Simulation summary

| Compound | Symmetry | System | Method | Remark | Result |
|---|---|---|---|---|---|
| orthorhombic TiCuAl4 | Amm2 | -0.5% biaxial strain in the (001) plane | PBE | - | atomic volume 15.1 Å³/atom |
| orthorhombic TaRuIrCo | Pmmm | - | PET-OMat-S (machine-learned potential) | - | lowest optical-branch frequency at the BZ center (negative for an imaginary mode) 115.9 1/cm |
| hexagonal TaCu | P-6m2 | - | SCAN | - | calculated band-gap energy 0.00 eV |
| rhombohedral PbHgTe2 | R3m | - | r2SCAN+D3(BJ) | - | m_e* 0.25 m_0 |
| rhombohedral ordered Sn0.125Ge0.875 | R3m | +3% biaxial strain in the (0001) plane, other dimensions held | PBEsol | - | mean distance to the closest neighbouring atom 2.508 Å; distance from tin to the closest atom in its first coordination shell 2.617 Å; longest center-to-vertex distance in the Sn coordination polyhedron 2.672 Å |
| monoclinic ZrO2 | - | -0.5% biaxial strain in the (010) plane | PBE | doubtful | harmonic mean of the directional hole effective masses 2.598 m_0 |
| defect chalcopyrite HgGa2Se4 | I-4 | +0.75% uniaxial strain along [001] | PBEsol | doubtful | static dielectric constant κ 13.4 |
| orthorhombic Ca3PSb | Pmm2 | -2.25% biaxial strain in the (010) plane, other dimensions held | PBE | - | calculated band-gap energy 0.26 eV |
| rhombohedral ordered Cd0.4Hg0.6Se0.6Te0.4 | R3m | - | PBE+D3 | - | calculated band-gap energy 0.00 eV |
| cubic LiHgCl3 | Pm-3m | - | r2SCAN | - | atomic volume 28.9 Å³/atom |
| InGa3Al2P6 | R3 | - | PBEsol | - | unit cell dimension a 6.738 Å; lattice constant c 19.25 Å; D_calc 3.712 g/cm^3; mean distance to the closest neighbouring atom 2.372 Å; distance from gallium to the closest atom in its first coordination shell 2.364 Å; longest center-to-vertex distance in the Ga coordination polyhedron 2.389 Å |
| Co2Ti2O7 | Fdd2 | - | r2SCAN | - | max. atomic spin moment m_s 2.990 Bohr magnetons |